Simulation summary

compound	symmetry	system	theory	result
BeCo₂O₄	Fd3̄m	temperature: 300, mass of: Be, mass: 30.0	Boltzmann equation in r2SCAN+U, with Be's mass set to 30	average lattice thermal conductivity at 300 K (BTE, r2SCAN+U) with the atomic mass of one element changed 69.04 W/(m·K); lattice thermal conductivity along the most conductive direction at 300 K from the Boltzmann transport equation (r2SCAN+U, atomic mass of one element changed) 69.04 W/(m·K); lattice thermal conductivity along the least conductive direction at 300 K (BTE, r2SCAN+U, atomic mass of one element modified) 69.04 W/(m·K); ratio of κph in the most conductive direction to that in the least conductive at 300 K with one element assigned a different mass (BTE, r2SCAN with Hubbard U) 1.00; isotopically pure κ_lat at 300 K (orientational average, phonon BTE, r²SCAN+U, mass substitution on one element) 69.09 W/(m·K); average phonon linewidth-to-frequency ratio at 300 K from the r2SCAN+U Boltzmann transport equation with the mass of one element modified 0.75 %
AlSbTe	Pnma	temperature: 300	r2SCAN	κph ∥ c (300 K, BTE, r2SCAN) 2.60 W/(m·K)